Computed values

| compound | space group | case | method | ΔE vs. the undeformed cell [meV atom⁻¹] | ⟨σ∥⟩ (tension positive) [GPa] |
|---|---|---|---|---|---|
| CdHgSeTe | Pmm2 | -3% biaxial strain in the (001) plane, other dimensions held | Stillinger-Weber (force field) | 18.12 | -3.274 |